DFT results

Calculations on a Sn dopant on a Zr site in monoclinic ZrO2 (total spin moment of 0 μB in the 0 charge state and 1 μB in the -1 charge state) with HISS (remark: one charge is never the lowest (negative U)) yield a configuration coordinate displacement ΔQ for the 0/-1 transition of 2.18 amu^½ Å and a largest atomic displacement between the 0 and -1 charge states of 0.24 angstrom.
Calculations on an Au dopant on a Zn site in zinc-blende ZnSe (F-43m) (charge -1, atom: Zn with 4 Se at 2.41 to 2.47 Å, 4.0 Å from the defect) with r²SCAN yield a ground-state Bader charge of Zn of 0.80 e and a defect-induced change in the Bader charge on zinc of 0.00 e.
With r2SCAN molecular dynamics, we obtain for the recoil ejection of F from the surface of α-cristobalite SiO2(101) with 4.9 single silanols per nm² after addition of 0.6 HF per nm² (PKA: F with 1 F–Si bond to the surface, depth from topmost atom: 1.62 Å, direction: outward normal, cell: 1.63 nm², temperature: 0 K) (remark: not checked against measurements; from the kinematics of one elastic head-on hit from behind, so not a sputtering threshold) a He ion energy at which the maximum energy transfer equals the threshold recoil energy of 14.7 eV, a Ne ion energy at which the maximum energy transfer equals the threshold recoil energy of 8.46 eV, an Ar ion energy at which the maximum energy transfer equals the threshold recoil energy of 9.67 eV, a Kr ion energy at which the maximum energy transfer equals the threshold recoil energy of 14.0 eV, a Xe ion energy at which the maximum energy transfer equals the threshold recoil energy of 19.1 eV and an incident e⁻ energy at the onset of ejection by direct momentum transfer of 68.6 keV.
With PBEsol on HSE06 geometries, we obtain for S on C's site next to Ti on Si's site in 4H-SiC (P63mc) (4H polytype, charge 0, spin 1, on the quasi-cubic site of C and the quasi-cubic site of Si, about C3v symmetry, nucleus: Ti with 4 C at 2.05 to 2.50 Å and 1 S at 2.31 Å, part of the defect and with the most spin) (remark: transition-metal guests' couplings missed their lab check; much of the isotropic part may be the PAW potential's error; the orbital term is left out, and may be large) a ⁴⁷Ti Fermi contact term a_iso of 16.9 MHz.